Ge3Si3N8 (Pm), -0.75% uniaxial strain parallel to [010]; PBEsol; maximum first-shell Si–neighbour separation r_max 1.764 Å; average strain perpendicular to the loading direction 0.154 %
TaTiSiGe (Pmmn), under biaxial strain of -1.2% in the (100) plane; r2SCAN; maximum first-shell Si–neighbour separation r_max 2.934 Å; out-of-plane strain normal to (100) 1.113 %
GeSiO4 (P2_1/c), under biaxial strain of -2.4% in the (010) plane; PBE; maximum first-shell Si–neighbour separation r_max 1.873 Å; out-of-plane strain normal to (010) 2.434 %
SiGe5N8 (Pm), under biaxial strain of +1.5% in the (001) plane; r2SCAN; maximum first-shell Si–neighbour separation r_max 1.799 Å; out-of-plane strain normal to (001) -1.194 %
SnGe3Si2N8 (Pm), under biaxial strain of -0.8% in the (001) plane; PBEsol; maximum first-shell Si–neighbour separation r_max 1.804 Å; out-of-plane strain normal to (001) 0.511 %
Hg6Si2O7 (C2/m), -1% uniaxial strain along [010]; PBEsol; maximum first-shell Si–neighbour separation r_max 1.653 Å
Mo2SiGe3 (Pm), under biaxial strain of +3% in the (001) plane; r2SCAN; maximum first-shell Si–neighbour separation r_max 3.089 Å; out-of-plane strain normal to (001) -1.373 %
orthorhombic tridymite (SiO2) (C222_1), under biaxial strain of +2% in the (001) plane; PBE; maximum first-shell Si–neighbour separation r_max 1.626 Å; out-of-plane strain normal to (001) 0.071 %
V2ZrHfSi4 (Pmm2), pressurized to 2.5 GPa; r2SCAN; maximum first-shell Si–neighbour separation r_max 3.005 Å; volumetric strain -1.642 %
SiGe (Pmma), +1% biaxial strain in the (010) plane; PBEsol; maximum first-shell Si–neighbour separation r_max 2.414 Å; out-of-plane strain normal to (010) -0.483 %
Y2GeSiO7 (Cm), +1.5% uniaxial strain parallel to [001]; PBE; maximum first-shell Si–neighbour separation r_max 1.660 Å; average strain perpendicular to the loading direction -0.500 %
Sn4Ge3Si3 (Imm2); PBE; maximum first-shell Si–neighbour separation r_max 2.625 Å